First-principles data

MgZnSe2 (space group P-4m2), P on Mg's site, an ordered alloy by r2SCAN+rVV10 -> P local moment for q = 0 (PAW sphere) 0.30 μB